When bromine on the sulfur site (next to 3 Ge and 3 Sc) in trigonal Sc2Ge2S5 in P-3m1, no. 164 (substituted fraction x = 1/20) is calculated with MACE-MPA-0 (machine-learned potential) (remark: doubtful: it includes the strain energy of another functional's geometry), the energy of substitution is 0.29 eV.
When aluminum on the zinc site (site 3 of 4) in orthorhombic Zn7MgO8 in Amm2, no. 38 (substituted fraction x = 1/14) is calculated with revPBE (remark: doubtful: it includes the strain energy of another functional's geometry), the energy of substitution is -2.38 eV.
When phosphorus on the sulfur site (next to 3 W) in trigonal NbWS2Se2 in P3m1, no. 156 (substituted fraction x = 1/8) is calculated with PET-OMat-S (machine-learned potential) (remark: doubtful: it includes the strain energy of another functional's geometry), the energy of substitution is 1.29 eV.
We ran PBEsol+D3 on indium on the cadmium site in rhombohedral HgCdSeTe in R3m, no. 160 (substituted fraction x = 1/7) (remark: doubtful: it includes the strain energy of another functional's geometry) and found that its energy of substitution is 0.54 eV.